{"compound": "GaN (000-1) surface, 2×2, Ga adatoms, otherwise adsorbate-free", "system": "neutral Sb atom on N's site, periodic surface cell, 1.05 nm²", "method": "rev-vdW-DF2//r²SCAN+rVV10", "remark": "r2SCAN+rVV10 missed its lab check", "segregation energy from the fifth atomic layer to a top-layer site that bears an adatom (negative if favourable) [eV]": -4.65, "ΔE_seg, 5th atomic layer → threefold outermost-layer site (< 0 if favourable) [eV]": -4.33, "fifth-to-third atomic layer segregation energy ΔE_seg (negative when energetically favored) [eV]": -2.43}
{"compound": "GaN (000-1) surface, 2×2, Ga adatoms, otherwise adsorbate-free", "system": "neutral As atom on N's site, periodic surface cell, 1.05 nm²", "method": "rev-vdW-DF2//r²SCAN+rVV10", "remark": "r2SCAN+rVV10 missed its lab check", "segregation energy from the fifth atomic layer to a top-layer site that bears an adatom (negative if favourable) [eV]": -2.43, "ΔE_seg, 5th atomic layer → threefold outermost-layer site (< 0 if favourable) [eV]": -2.28, "fifth-to-third atomic layer segregation energy ΔE_seg (negative when energetically favored) [eV]": -1.61}